First-principles data

polar o-phase (Pca21) Hf0.5Zr0.5O2 (011) film with 12 layers of metal ions and vacuum on both sides, polar axis: c, ordering: alternate Hf and Zr planes, adsorbates: none by r2SCAN+rVV10 (remark: not checked against measurements; it may have no barrier to the lower form; only metastable) -> effective co-ordination number of cation layer 7, counting inwards from the face with positive bound polarisation charge 6.5, effective co-ordination number of cation layer 8, counting inwards from the face with positive bound polarisation charge 6.5, effective co-ordination number of cation layer 9, counting inwards from the face with positive bound polarisation charge 6.4, effective co-ordination number of cation layer 10, counting inwards from the face with positive bound polarisation charge 6.6, effective co-ordination number of cation layer 11, counting inwards from the face with positive bound polarisation charge 6.3, effective co-ordination number of cation layer 12, counting inwards from the face with positive bound polarisation charge 5.2